Calculations on the Rh2NiAl (110) surface (Fm-3m) (10.4 Å film) with DFT-HSE06 yield a density of states N(E) averaged over approximately EF ± 0.2 eV of 0.238 states/eV per atom, a degree of spin polarisation around EF of -18.15 % and a maximum spin magnetic moment on a single atom of 1.362 μ_B.
In experiments on DyPd2Sn (Fm-3m), the ordered moment is 6.7 μB (L2_1 (Heusler), for Dy). With DFT-HSE06, we obtain for DyPd2Sn (Fm-3m) a density of states N(E) averaged over approximately EF ± 0.2 eV of 1.738 states/eV per atom, a degree of spin polarisation around EF of -77.84 % and a maximum spin magnetic moment on a single atom of 5.077 μ_B.
Calculations on a (100)-oriented slab of Sc2Ni2In (about 7 Å thick (on the ordered crystal's own axes)) with DFT-r2SCAN yield a density of states N(E) averaged over approximately EF ± 0.2 eV of 0.646 states/eV per atom.
Calculations on ZrTiPdIn (P4mm) with r²SCAN+SOC yield a density of states N(E) averaged over approximately EF ± 0.2 eV of 0.975 states/eV per atom and a Fermi velocity averaged over the Fermi surface of 2.742 10⁵ m/s.